Calculated properties

In experiments on Si (Fd-3m), the defect level above the valence band is 0.24 eV (for Ta, double donor, interstitial).
Task: estimate the DD-r²SCAN result for a Ta interstitial (Ta_i) in Si-I (minimum-energy configuration at every charge state) (remark: the spin is unsure).
Answer: ε(2+/+) − E_v 0.23 eV, shift per unit pressure of the (+2/+1) defect level measured from the valence band edge, E_T − E_V -15 meV/GPa and d[E_C − ε(+2/+1)]/dP -2 meV/GPa

Task: estimate the r²SCAN with HSE06 band edges result for Bi on Al's site in wurtzite AlN (P63mc) (remark: spin-orbit coupling matters here, and is left out; an unsure finite-size correction; the host's gap may be too narrow).
Answer: ε(2+/+) − E_v 1.83 eV and E_c − ε(2+/+) 3.77 eV

Task: estimate the HSE06 result for a Fe interstitial (Fe_i) in 4H-SiC (spin-polarized, total moment 1 μB at charge state -1 and 0 μB at charge state -2).
Answer: ε(-/2-) − E_v 2.94 eV and E_c − ε(-/2-) 0.20 eV

Q: What does r²SCAN+rVV10 give for Zr on Cl's site in free-standing monolayer ZrNCl (β) (remark: a shallow level, mostly set by the cell's size; depends on the cell's size; such values missed their lab check)?
A: The ε(+/0) − E_v is 1.85 eV, the donor ionization energy (+/0) is 0.34 eV and the ε(+1/0) − E_vac is -5.10 eV.

Task: estimate the HSE06 result for Na adsorbed on free-standing single-layer 2H-WSe2 (remark: depends on the cell's size; such values missed their lab check).
Answer: ε(+/0) − E_v 1.60 eV, donor ionization energy (+/0) 0.47 eV, ε(+1/0) − E_vac -3.87 eV, acceptor ionization energy (0/-) 2.32 eV, E_c − ε(0/-) -0.25 eV and ε(0/-1) − E_vac -3.15 eV

Task: estimate the HSE06 result for a K-for-Ti substitution in rutile (titania) (remark: the host's gap is unsure).
Answer: ε(+/-) − E_v 0.65 eV, E_c − ε(+/-) 2.76 eV, ε(-/3-) − E_v 1.22 eV and E_c − ε(-/3-) 2.18 eV

Task: estimate the G0W0 from r²SCAN + r²SCAN relaxation energies result for Ta on Ga's site in zinc-blende GaAs (F-43m) (remark: spin-orbit coupling matters here, and is left out; less sure for a partly filled d or f shell; a charge may not be stable; not converged with the cell's size; not checked against measurements).
Answer: ε(2+/+) − E_v 0.33 eV

Q: What does r²SCAN with HSE06 band edges + a polaron self-interaction correction give for Ce on Si's site in Si2ON2 (Cmc21) (remark: less sure for a partly filled d or f shell; the host's gap may be too narrow; not checked against measurements)?
A: The ε(+/0) − E_v is 0.90 eV and the donor ionization energy (+/0) is 5.72 eV.

Q: What does HISS give for a Co interstitial (Co_i) in α-Al2O3 (R-3c, #167) (spin magnetic moments of 2 and 3 μB in charge states +3 and +2, respectively, metastable in charge state +3) (remark: a lower electronic state was found; this method missed its lab check)?
A: The ε(3+/2+) − E_v is 1.38 eV and the E_c − ε(3+/2+) is 8.07 eV.

Task: estimate the r²SCAN with HSE06 band edges result for La at a substitutional site (La_C) in cubic diamond (C) (remark: not converged with the cell's size; less sure for a partly filled d or f shell; the host's gap may be too narrow; this method missed its lab check).
Answer: ε(+/0) − E_v 2.25 eV, donor ionization energy (+/0) 3.04 eV, acceptor ionization energy (0/-) 2.91 eV and E_c − ε(0/-) 2.39 eV

Task: estimate the G0W0 from r²SCAN + r²SCAN+rVV10 relaxation energies result for a Cl-for-N substitution (Cl_N) in hexagonal BN (remark: an unsure finite-size correction; a charge may not be stable; the host's gap may be too narrow; not converged with the cell's size; not checked against measurements).
Answer: ε(2+/+) − E_v 2.35 eV

Task: estimate the r²SCAN with HSE06 band edges result for interstitial Mo in cubic Y2O3 (Ia-3) (remark: a lower state may be missing; less sure for a partly filled d or f shell; an unsure finite-size correction; a charge may not be stable; the host's gap may be too narrow).
Answer: ε(5+/4+) − E_v 1.32 eV, E_c − ε(5+/4+) 4.34 eV, ε(4+/3+) − E_v 1.39 eV, E_c − ε(4+/3+) 4.26 eV, ε(3+/2+) − E_v 2.95 eV and E_c − ε(3+/2+) 2.71 eV

Q: What does DD-RSH-CAM give for a Cu interstitial (Cu_i) in zinc-blende AlSb (remark: a lower state may be missing; the guest may have taken a host atom's site; spin-orbit coupling matters here, and is left out; less sure for a partly filled d or f shell; this method missed its lab check)?
A: The ε(+/-) − E_v is 1.31 eV and the E_c − ε(+/-) is 0.48 eV.

Task: estimate the DD-PBE0 on r²SCAN geometries result for an Al atom dissolved interstitially in amorphous Na2Si2O5 (most stable site in each amorphous cell, cell-averaged) (remark: not checked against measurements; a learned potential made the glass; charge or spin leaves the guest in some cells; a charge between them is left out, as it didn't stay on the guest).
Answer: ε(3+/0) − E_v 6.09 eV

Q: What does HSE06 give for Mo-site Cr in free-standing 2H-MoSe2 single layer (remark: the defect holds the carrier little better than the perfect sheet does; such values missed their lab check)?
A: The ε(-/2-) − E_v is 2.33 eV, the E_c − ε(-/2-) is -0.35 eV and the ε(-1/-2) − E_vac is -3.39 eV.

Q: What does r²SCAN+rVV10 give for Na adatom on a freestanding InSe monolayer (remark: depends on the cell's size; such values missed their lab check)?
A: The acceptor ionization energy (0/-) is 2.54 eV, the E_c − ε(0/-) is -0.47 eV and the ε(0/-1) − E_vac is -3.72 eV.

Task: estimate the G0W0 from r²SCAN + r²SCAN relaxation energies result for a Li-for-Sn substitution (Li_Sn) in tetragonal rutile SnO2 (remark: an unsure finite-size correction; the host's gap may be too narrow; the carriers probably lie mostly on the host's atoms; not converged with the cell's size; not checked against measurements).
Answer: ε(2-/3-) − E_v 1.84 eV

Task: estimate the r²SCAN+rVV10 with HSE06 band edges result for interstitial Cl in monoclinic As2Se3 (P21/c) (remark: a lower state may be missing).
Answer: ε(+/-) − E_v 0.77 eV and E_c − ε(+/-) 1.23 eV

Task: estimate the HSE06 result for a Mo interstitial (Mo_i) in B-Ta2O5 (remark: a lower state may be missing; less sure for a partly filled d or f shell; an unsure finite-size correction; the host's gap is unsure; this method missed its lab check).
Answer: ε(6+/5+) − E_v 1.82 eV and E_c − ε(6+/5+) 2.94 eV

Q: What does HSE06 give for a Ni interstitial (Ni_i) in ordered Sc0.125Al0.875N (Cm, #8) (alloy with an ordered atomic arrangement) (remark: a lower state may be missing; less sure for a partly filled d or f shell; the host's gap may be too narrow; this method missed its lab check)?
A: The ε(2+/+) − E_v is 2.01 eV, the E_c − ε(2+/+) is 3.37 eV, the ε(+/0) − E_v is 3.09 eV, the donor ionization energy (+/0) is 2.29 eV, the acceptor ionization energy (0/-) is 5.04 eV and the E_c − ε(0/-) is 0.34 eV.

Task: estimate the dielectric-dependent range-separated hybrid r²SCAN result for O adsorbed on free-standing single-layer 2H-WTe2 (remark: the defect holds the carrier little better than the perfect sheet does; the same atoms are lower as another defect; such values missed their lab check).
Answer: acceptor ionization energy (0/-) 1.79 eV, E_c − ε(0/-) 0.11 eV and ε(0/-1) − E_vac -3.41 eV

Q: What does dielectric-dependent range-separated hybrid r²SCAN give for substitutional Nb on the W site of freestanding single-layer Janus WSSe (2H phase) (remark: such values missed their lab check)?
A: The acceptor ionization energy (0/-) is 0.89 eV, the E_c − ε(0/-) is 1.87 eV and the ε(0/-1) − E_vac is -5.22 eV.

Task: estimate the HSE06 on r²SCAN geometries result for an extra Cd atom in hydrogenated amorphous silicon carbonitride (SiCN:H) with 39% H (mean over cells' lowest sites) (remark: not checked against measurements; the glass is a bond-switching model).
Answer: ε(2+/0) − E_v 1.21 eV

Task: estimate the HSE06 on r²SCAN geometries result for an Al atom dissolved interstitially in amorphous Si2N2O (most stable site in each amorphous cell, cell-averaged) (remark: not checked against measurements; a learned potential made the glass; charge or spin leaves the guest in some cells; the guest binds to a flaw of the glass in some cells).
Answer: ε(+/0) − E_v 2.79 eV